Calculations on a free-standing 2D crystal of AsSbSe2Te (bilayer, 180° twist, Se on top of Te) with r2SCAN (remark: doubtful: the k-points may have missed a band edge, or a crossing of bands) yield an electron affinity (EA) of 4.7 eV.
Calculations on trigonal BaSrPt2P2 (P-3m1) with PET-OMat-S (machine-learned potential) yield an incompressibility of 80 GPa.
With LDA, we obtain for a sheet of InTe (two layers, parallel, Te over In) (remark: doubtful) an electron affinity (EA) of 4.2 eV.
Calculations on a free-standing 2D crystal of NbSeTe (2L, θ = 0°, Se-over-hollow registry) with SCAN (remark: doubtful) yield a work function φ of 5.1 eV.